Simulation summary

## CrFeB2 (I41md, No. 109), +2% uniaxial deformation along [110]
GGA-PBE results
⟨ε⊥⟩: -0.370 %

## SnGe4S3Te2 (R3m, No. 160), -4.5% uniaxial deformation along [1-100]
rev-vdW-DF2 results
⟨ε⊥⟩: 1.809 %

## SnSi5C4Ge2 (P3m1, No. 156), +2.4% uniaxial deformation along [1-100]
GGA-PBE results
⟨ε⊥⟩: -0.494 %

## alpha-LiAlO2 (R-3m, No. 166), +0.8% uniaxial deformation along [1-100]
GGA-PBE results
⟨ε⊥⟩: -0.131 %

## aktashite (Cu6Hg3As4S12), -1.5% uniaxial deformation along [0001]
GGA-PBEsol results
⟨ε⊥⟩: 0.424 %

## WMo2N3 (P-3m1, No. 164), -2% uniaxial deformation along [1-100]
GGA-PBEsol results
⟨ε⊥⟩: 0.497 %

## Hf2Zr3CN4 (I4mm, No. 107), -1% uniaxial deformation along [110]
GGA-PBE results
⟨ε⊥⟩: 0.174 %

## Li2CaSiO4 (P3121), -1.2% uniaxial strain along [0001]
GGA-PBEsol results
⟨ε⊥⟩: 0.356 %